{"compound": "6-atom In cluster supported on α-cristobalite SiO2(101) with a single-silanol density of 4.9 nm⁻²", "system": "lowest form found, unreacted with the surface", "method": "r2SCAN+rVV10", "remark": "this method missed its lab check; a larger cell may hold a lower, longer shape", "dissociation energy into adsorbed 4-atom and 2-atom clusters [eV]": 2.21}